1. LiBeAs (space group P63mc), (11-20) surface, 9.6 Å film: EV93 conduction band minimum below the vacuum level 2.9 eV
2. (100) Fe1 Pd6 Zn5 surface (space group No. 12), 13.0 Å film: DFT-HSE06 computed bandgap energy 0.0 eV
3. Cd6 Hg1 Se3 Te4 (space group No. 44), S_Te (site 1 of 4), 1 in 8: DFT-HSE06 (remark: doubtful: it includes the strain energy of another functional's geometry) substitution energy -0.2 eV
4. MgHfNiCu (space group F-43m), Cd substituting for Cu, 1 in 8: DFT-PBEsol average DOS within approximately ±0.4 eV of the Fermi level 0.647 states/eV per atom
5. Co2 Sn4 Zn1 (space group No. 166), neutral Zn_Sn (9-fold site), 28-atom cell, from the pure elements: DFT-HSE06 (remark: doubtful: it includes the strain energy of another functional's geometry) E_form 0.7 eV
6. Al1 In4 P4 Sb1 (space group No. 8), neutral Al_i, 30-atom cell: DFT-r2SCAN max. displacement of host atoms 0.501 angstrom
7. Cu3Pt2Ag4 (space group Fmm2): MACE-MPA-0 (machine-learned potential) formation energy from the elements 0.0 eV/atom
8. (100) ordered In0.75Al0.25Sb surface (space group No. 12), 21.0 Å film: DFT-r2SCAN average DOS within approximately ±0.2 eV of the Fermi level 0.468 states/eV per atom
9. Ag2 La1 Pd5 (space group No. 139): MACE-MPA-0 (machine-learned potential) mean atomic volume 18 Å³ per atom
10. MnFe2Ni3 (space group C2/m): PET-OMat-S (machine-learned potential) mean atomic volume 11 Å³ per atom
11. Be1 Cl6 Ge1 K1 Na1 (space group No. 146): DFT-PBEsol theoretical density 2.183 g/cm³, average nearest-neighbor distance 2.309 angstrom, a-axis lattice constant 6.776 angstrom, mean separation ⟨d⟩ between potassium and its 6 closest neighbors 3.129 angstrom, mean separation ⟨d⟩ between sodium and its 6 closest neighbors 2.847 angstrom
12. Na (space group Im-3m), neutral C interstitial, 32-atom cell: r2SCAN+rVV10 (remark: doubtful) average DOS within approximately ±0.4 eV of the Fermi level 0.504 states/eV per atom
13. Bi1 Ca1 O4 Sb1 (space group No. 8): DFT-r2SCAN longitudinal sound speed in the polycrystalline material 3.672 km/s, transverse elastic wave velocity in the polycrystal 2.105 km/s, elastic-constant Debye temperature TD 271.9 K
14. Au3 Fr1 Rb2 (space group No. 123), neutral Va_Au (next to 6 Au, 4 Fr and 4 Rb), 24-atom cell: DFT-r2SCAN mean outward displacement of first-shell atoms from the defect site 0.042 angstrom, max. displacement of host atoms 0.157 angstrom
15. (101) Ir1 Ni5 Zn4 surface (space group No. 123), 10.4 Å film: DFT-PBEsol average DOS within approximately ±0.2 eV of the Fermi level 0.766 states/eV per atom
16. cubic titanium trialuminide, Co_Ti, 1 in 8: MACE-MPA-0 (machine-learned potential) substitution energy 1.2 eV